We ran PET-OMat-S+D3(BJ) (machine-learned potential) on YSc₂N₃ (C2/m) (+1% biaxial strain in the (100) plane) and found that its V/N is 12 Å3/atom.

We ran PBEsol on TaTiN₂ (P4/mmm) and found that its calculated VBM–CBM gap is 0.0 eV.

We ran r2SCAN on WMo₃N₂ (C2/m) (+2% biaxial strain in the (010) plane, other dimensions held) and found that its density of states N(E) averaged over approximately E_F ± 0.4 eV is 0.553 states/eV per atom, its energy difference ΔE with respect to the unstrained lattice is 18.96 meV/atom and its average in-plane stress (tensile positive) is 12.27 GPa.

When V₆CoNi (Pm3̄) (+3% uniaxial strain along [001]) is calculated with PBEsol, the V/N is 12 Å3/atom.